Formula & Space group & Functional & Heat of formation [eV per atom] \\
\hline
Fe6 N1 Rh3 & R-3m & DFT-r2SCAN & 0.0 \\
Ga1 Sc1 Te3 & Pnma & r2SCAN+rVV10 & -0.9 \\
Cu1 La2 Se5 Ti1 & Cmc2$_1$ & DFT-r2SCAN & -1.7 \\
Ga1 Mg1 Ni1 Pd1 & F-43m & DFT-r2SCAN & -0.5 \\
As6 Sc1 Sr3 Zr2 & C2/m & r2SCAN+rVV10 & -1.4 \\
In1 Ni2 P1 & Pmmn & DFT-r2SCAN & -0.4 \\
Bi1 Ga2 Mg1 O6 & C2/c & DFT-r2SCAN & -1.9 \\
HgV4Cl8 & C2/m & r2SCAN+U & -1.4 \\